First-principles data

LDA run on 4-layer stack of MoSi2N4 in AbBcBbA BcCaCcB CaAbAaC BcCaCcB stacking, sites lettered from the bottom, anions in capitals (remark: not checked against measurements) finished: mean electrostatic potential at layer 2's atoms minus layer 1's (from the bottom) = 136.8 mV, mean electrostatic potential at layer 3's atoms minus layer 2's (from the bottom) = 132.8 mV, mean electrostatic potential at layer 4's atoms minus layer 3's (from the bottom) = -133.2 mV
LDA run on WSe2, 6 layers, AbA CaC AbA BcB CaC AbA stacking, sites lettered from the bottom, anions in capitals (remark: not checked against measurements) finished: mean electrostatic potential at layer 2's atoms minus layer 1's (from the bottom) = 76.6 mV, mean electrostatic potential at layer 3's atoms minus layer 2's (from the bottom) = -64.0 mV, mean electrostatic potential at layer 4's atoms minus layer 3's (from the bottom) = -65.4 mV, mean electrostatic potential at layer 5's atoms minus layer 4's (from the bottom) = -65.5 mV, mean electrostatic potential at layer 6's atoms minus layer 5's (from the bottom) = -78.4 mV